r²SCAN predicts that bcc Mo asymmetric Σ75 (3 -4 0)/(2 -11 10) GB, 52.2° misorientation, with interstitial C (site ranked 1 of 140 by stability with a machine-learned interatomic potential (1 = most stable), 0.67 solute atoms/nm²) (remark: not checked against measurements) has a segregation energy from its most stable site in bulk Mo (negative if bound) of -2.40 eV.